{"compound": "RuRhCo", "space_group": "I4mm", "system": "(110) surface, 9.3 Å film", "method": "BEEF-vdW", "density of states within about 0.2 eV of the Fermi energy [states/eV per atom]": 1.536, "spin polarisation in the vicinity of the Fermi level [%]": -23.20, "maximum site-projected spin moment [μ_B]": 1.462}
{"compound": "tetragonal Tl2SeCl2Br4(101) surface", "space_group": "#87", "system": "slab thickness = 5.8 Å", "method": "PBEsol", "EA [eV]": 4.63}